α-cristobalite SiO2(101) with 4.9 single silanols per nm², reaction O-SiHCl2* + H2 → O-SiH2Cl* + HCl (co-reactant's ligand exchange; following O-H* + SiHCl3 → O-SiHCl2* + HCl; the grafted Si is bonded to one O of the surface), 1.63 nm² cell by RPBE//r2SCAN+rVV10 (remark: not checked against measurements) => adsorption energy prior to reaction (negative values indicate binding) 0.02 eV, reaction energy from separated reactants to separated products 0.87 eV, energy of the separated products relative to the separated reactants for the best site identified 0.75 eV, net energy change for adsorption plus surface reaction, starting from separated reactants and excluding product desorption 0.97 eV, ΔE_des (gaseous product) -0.10 eV